HgMnTe3O12 in No. 13; r2SCAN+U; energy relative to the most stable decomposition products 37 meV per atom
(211)-oriented NiRu8Zn7Sb8 surface in No. 225, spin-paired calculation; r2SCAN+rVV10; surface energy σ 1.64 J m⁻²
Mo3Al2B12 in Cmmm, neutral Al vacancy; DFT (r2SCAN); change in total supercell magnetisation on introducing a vacancy 0.00 μB
Y4AlN3 in No. 194; DFT (r2SCAN); volume per atom 17.5 A^3/atom
SrLa3Hf2Ru2O12 in P1; DFT (r2SCAN); ΔEf -3.05 eV/atom
BaAg2SiTe4 in I222; HSE06 with spin-orbit coupling; ΔEg (smallest vertical gap minus band gap, HSE06 with SOC) 0.00 eV; decrease in the HSE06 bandgap on including SOC -0.03 eV
Ti3WAl2 in No. 164; DFT (r2SCAN); net magnetization 0.00 μ_B/atom
wurtzite HgTe in P63mc; r2SCAN+rVV10; ΔEf -0.16 eV/atom [lab value: HgTe (F-43m): formation enthalpy -7.6 kcal/mol (298 K)]